First-principles data

Crystal & Functional & Density [g/cm³] & Number density [atoms/nm³] & Mean coordination \\
\hline
amorphous Ge21S56.9Se22.1 & a learned potential & 2.728 & 32.241 & 2.427 \\